Within DFT (r2SCAN), sulfur solute at the Σ5 (210)[001] coincidence-site-lattice symmetric tilt boundary in bcc tungsten (one impurity atom per 0.90 nm²) (remark: not checked against measurements) is found to have a solute segregation energy at the fracture surface, lowest-energy site of both surfaces, relative to a substitutional site in bulk W (negative means attraction to the surface) of -6.27 eV.